First-principles data

| formula | symmetry | method | remark | ΔH$_f$ [eV atom⁻¹] |
|---|---|---|---|---|
| tetragonal FeZr$_3$ | P4/mmm | hybrid DFT (HSE06) | doubtful: it includes the strain energy of another functional's geometry | 0.1 |
| hexagonal BiAgSr | P6$_3$mc | hybrid DFT (HSE06) | doubtful: it includes the strain energy of another functional's geometry | -0.7 |
| orthorhombic Pd$_6$Sc$_3$Lu$_2$Y | Immm | DFT (PBEsol) | - | -0.9 |
| monoclinic InScY$_2$Na$_4$Se$_8$ | C2/m | DFT-LDA | doubtful: it includes the strain energy of another functional's geometry | -1.5 |
| CrSeI | Pmmn | rVV10 | - | -0.6 |
| monoclinic TiTa$_5$C$_5$Si | Cm | OFR2 | doubtful: it includes the strain energy of another functional's geometry | -0.6 |
| tetragonal Ir$_2$Mg$_2$Sr | I4/mmm | DFT (r2SCAN) | - | -0.3 |
| orthorhombic Pt$_3$Ag$_5$Ta | Imm2 | DFT (PBEsol) | - | -0.1 |
| rhombohedral Ga$_2$CoFe$_4$ | R$\bar{3}$m | DFT (PBEsol) | - | -0.2 |
| orthorhombic GaZn$_5$Ca$_6$ | Cmmm | hybrid DFT (HSE06) | doubtful: it includes the strain energy of another functional's geometry | -0.2 |
| orthorhombic PtNiPdSi$_2$ | Pmc2$_1$ | DFT (r2SCAN) | - | -0.5 |
| monoclinic AlCoMn$_2$Sc$_2$ | C2/m | mBEEF | doubtful: it includes the strain energy of another functional's geometry | -0.2 |